DFT results

rhombohedral Ag2Cr3NbS8 (R-3m, no. 166), collinear up-up-down state by HSE06 hybrid DFT -> magnetization M 0.21 μB/atom
cubic RuCrCoGa (F-43m, no. 216) by DFT-LDA -> magnetization M 0.51 μB/atom
triclinic Co2PdPtNi5 (P-1, no. 2), P-1-ordered, unlike-pair fraction 100% by DFT (PBEsol) (remark: doubtful: it relaxed to a cell whose proportions differ from the given one's by over 8%) -> magnetization M 0.85 μB/atom
BaMn2F6 (P-31m) by SCAN -> magnetization M 1.11 μB/atom
Cu4MnSi2S7 (C2) by TASK -> magnetization M 0.36 μB/atom
tetragonal GdCdAsO (P4/nmm, no. 129) by r2SCAN meta-GGA -> magnetization M 1.75 μB/atom
Sc2Ni9Ga (P4/mmm), +1.2% biaxial strain in the (001) plane by DFT-LDA -> magnetization M 0.02 μB/atom
orthorhombic CoNi (Pmma, no. 51), at 5 GPa by HSE12 -> magnetization M 1.33 μB/atom [measured: Co0.5Ni0.5 (alloy, fcc, Fm-3m) at ambient pressure: saturation moment per atom 1.173 μB (298 K)]
Ba2CoB2O6 (R-3m), +1.2% biaxial strain in the (0001) plane by r2SCAN meta-GGA -> magnetization M 0.27 μB/atom
hexagonal VZn3 (P6_3/mmc, no. 194) by DFT-LDA -> magnetization M 0.00 μB/atom
trigonal V2MoO6 (P-31m, no. 162), biaxially strained by +1.2% in the (0001) plane by DFT (PBEsol) -> magnetization M 0.42 μB/atom
orthorhombic Ag5Co2S4Br (Imm2, no. 44) by r2SCAN meta-GGA -> magnetization M 0.00 μB/atom